Simulation summary

Ir3CuN [Pm-3m] by GGA-PBEsol → density of states within about 0.2 eV of the Fermi energy 0.682 states/eV per atom, arithmetic mean of the Voigt and Reuss shear moduli 89.69 GPa, Hill Young's modulus E_H 244.2 GPa, C11 467.1 GPa, C12 206.1 GPa, C44 69.51 GPa